Computed values

Within AM05, MoRuCu (No. 107) is found to have a volume per atom of 13.4 Å³/atom. Within PET-OMAD-S (machine-learned potential), Cd2PtSSe2 (P-3m1) is found to have a bulk modulus K of 80 GPa. Within MACE-MPA-0 (machine-learned potential), Fe₉Al₂Ge (No. 164) (remark: without LO-TO splitting) is found to have a maximum zone-center phonon frequency (no LO-TO splitting) of 340 cm^-1. Ag3Ru4 (R-3m) (-2% biaxial strain in the (0001) plane) was studied in r2SCAN meta-GGA, where its unit-cell parameter a equals 2.690 Å, its lattice parameter c equals 49.49 Å, its calculated density equals 11.69 g/cm3, its mean nearest-neighbour (NN) spacing equals 2.610 Å, its shortest Ru–neighbor distance in the first coordination shell equals 2.549 Å and its maximum first-shell Ru–neighbour separation r_max equals 2.927 Å. CrGa (No. 119) was studied in DFT (PBEsol), where its unit-cell parameter a equals 3.546 Å, its lattice parameter c equals 18.14 Å, its calculated density equals 7.092 g/cm3 and its mean nearest-neighbour (NN) spacing equals 2.477 Å. NbWMoSe₆ (No. 8) was studied in mBEEF, where its density of states N(E) averaged over approximately EF ± 0.2 eV equals 0.403 states/eV per atom. Within r2SCAN+D3(BJ), Bi₂Ga₂Te₃S₃ (No. 6) is found to have a volume per atom of 26.8 Å³/atom. Within HSE06 hybrid DFT, Zr3TiO8 (P-43m) (+1.2% biaxial strain in the (001) plane) is found to have a calculated bandgap of 5.13 eV.